First-principles data

otherwise hydrogen-covered diamond (110) surface, reaction SiH3* → SiH2* + H* (decomposition of an adsorbed fragment; the group's H moves to a surface C atom that is bonded to its site) at two bonded surface atoms (C-SiH3 and bare C), 1.07 nm² supercell by HSE06-D3(BJ)//r2SCAN+rVV10 (remark: not checked against measurements; the reference surface relaxed to a lower form) => ΔE_r -0.22 eV
gas-phase dissociative ionization e⁻ + MgCp2(OH2) → MgCp(OH2)⁺ + Cp + 2 e⁻ by PBE0-D3(BJ)//ωB97X-D3(BJ) (remark: not checked against measurements) => reaction threshold energy from thermochemistry at 0 K 8.29 eV
amorphous HfO₂ (6.7 OH/nm²), etch step *Hf + *OH + HCl(g) → *Hf-Cl + H2O(g) (HCl turning OH into H2O), 1.19 nm² surface cell by HSE06-D3(BJ)//r2SCAN+rVV10 (remark: not checked against measurements; a better way to the gas may need less; one patch of a glass that a learned potential made) => desorption energy of the volatile product 1.06 eV
4H-carborundum, Fᵢ-Mg_{Si} complex, quasi-cubic Si site, spin moment 2 μB in charge state +1 and 1 μB in charge state 0 by DD-r2SCAN (remark: the spin is unsure; the carrier changes its orbital on the way; such barriers missed their lab check, and real ones can be far lower) => classical activation energy for hole capture at charge 0, from the CC diagram 0.12 eV, E_b (Marcus), hole capture, q = 0 0.03 eV
(001) surface of hydroxylated monoclinic ZrO₂, 7.5 bridging OH groups per nm², following adsorption of 1.9 HCl per nm², removal of one surface atom as H2O(g), 1.07 nm² surface cell by r2SCAN+rVV10 (remark: not checked against measurements; an upper bound) => energy of removal at the most favourable site found, using surface ligands where any are needed 1.84 eV
amorphous WO3, reaction W-O + HBr → W-Br + H-O of one molecule with one W-O bond, at one 1.7 Å bond picked for a low transition state, with the attacked W bonded to 5 O, and the leaving O to 1 W by PBE0-D3(BJ) on r2SCAN+rVV10 geometries (remark: a learned potential made the glass; its cells are open ones, with large voids; the attacked bond doesn't fully break) => computed E_g(Γ) at the transition state 3.55 eV, computed zone-center band gap of the reacted supercell 3.68 eV
w-GaN(0001) capacitor with VO₂-terminated SrVO₃(001) electrodes under short-circuit boundary conditions, 8 cation layers thick, cubic perovskite SrVO₃ strained to match the film, single domain with abrupt interfaces by RPBE on r2SCAN+rVV10 geometries (remark: not checked against measurements; an electrode reconstructed; sensitive to spin; a band edge is near the Fermi level in r2SCAN+rVV10, so carriers may spill into the film) => internal electric field along the film normal (positive along the polarization) -8.3 MV/cm
amorphous multicomponent oxide with In, Ga and Zn cations in a mole ratio of 3:1:2, O atom (of those within 4 Å) whose 1s level changes most at an O vacancy (charge +2) by LAK ΔSCF on r2SCAN geometries (remark: not checked against measurements; a learned potential made the glass; some sites aren't minima in HSE06; some sites include a lasting rearrangement of the glass) => 1σ scatter in ΔE_B(O 1s) over 29 sites 0.38 eV
Si₀.₅Ge₀.₅(100) fully covered by OH–Si–Ge–H dimers, with the adsorbates on alternating sides of the row, etch step (*Ge)(*GeH)(*Si)Si(OH) + HCl(g) → (*GeH)(*Si)SiCl(OH) + *GeH (HCl breaking the Si-Ge back bond), attack on the 2.39 Å bond of Si, initial distances to O, Si, Ge and Ge of 1.66, 2.36, 2.39 and 2.47 Å respectively, 1.22 nm² slab cell by rev-vdW-DF2//r2SCAN+rVV10 (remark: not checked against measurements; one random arrangement of the alloy) => E_ads of the reactant (negative if bound) -0.49 eV, E_rxn (product minus isolated reactants) -0.33 eV
C vacancy near the interface of SiO₂ on the (112̄0) face of 4H-SiC, site coordinated to 4 Si in the 4H-SiC layer, at a distance of 0.7 Å from interface 1 by HSE06 (remark: one site in one model; includes a wider rearrangement of the stack; not converged with the cell's size; this method missed its lab check) => vertical (+2 → +1) level relative to the valence band maximum of 4H-SiC 2.37 eV, reorganization energy in the final charge state, q = +2 → +1 1.19 eV, vertical (+1 → +2) level relative to the valence band maximum of 4H-SiC -0.01 eV, reorganization energy in the final charge state, q = +1 → +2 1.19 eV, mass-weighted atomic displacement on charge capture or emission, ΔQ (+2/+1) 4.4 amu^½ Å
tetragonal hafnium(IV) silicate [I4₁/amd], Ni_{Si} defect by r2SCAN => d_NN(Ni–O) at q = -4 1.77 Å, distance of the Ni atom from the lattice site, charge -4 0.80 Å
SiO₂-on-silicon system with (001) substrate orientation, O atom (bonded to 2 Si at 1.62 to 1.63 Å with an angle of 129°; 4.1 Å from the defect's centre; 2.1 Å into the amorphous SiO2 from the interface) at an O dangling bond (backed by one Si) with added CH3 (charge 0; 4.8 Å into the amorphous SiO2 from the interface) in a stack by HSE06 ΔSCF (remark: atoms' shifts narrowly missed their lab check; one small model of the interface) => change in the same atom's O 1s binding energy on introducing the defect -0.33 eV
one Mg atom on free-standing monolayer 1H-MoTe2 with two Te vacancies, one in each face and as close as they can be, where it lands by r2SCAN+rVV10 => Mg Bader charge 1.48 e, Hirshfeld-partitioned spin magnetization on Mg 0.00 μ_B, net magnetic moment (spin) 0.0 μ_B, shortest Mg–Mo interatomic distance 2.75 Å
bare Si(100), with buckled dimers (p(2×2)), surface Si atom (bonded to 3 Si, and to Cl of the adsorbate; 0.3 Å below the adsorbate-free surface's top heavy atom; one of 3 alike) beside reacted MoCl5 (split into Cl3Mo (on Si) and 2 × Cl (on Si)), coverage 0.85 per nm² by HSE06 ΔSCF on r2SCAN+rVV10 geometries (remark: its lab check passed, but had no case like this; other products may be lower) => binding energy E_b of the silicon 2p3/2 level with respect to the vacuum level of the surface without adsorbates (calibrated to one measured line) 105.21 eV, silicon 2p3/2 core-electron binding energy shift (ΔCEBE) from the same level in the substrate 0.92 eV
aluminium nitride, V_{N}-Ge_{Al} complex, N↑ − N↓ equivalent to 1 μB at q = +1 and 0 μB at q = 0 by HSE06 => (1+/0) charge transition level above the VBM 3.39 eV, (1+/0) charge transition level below the CBM 2.21 eV
orthorhombic ordered Mg₀.₅Zn₀.₅O [Pmc2₁], Ga_{Zn} defect, alloy with an ordered atomic arrangement by r2SCAN => Bader charge of the Ga atom in charge state +1 1.91 e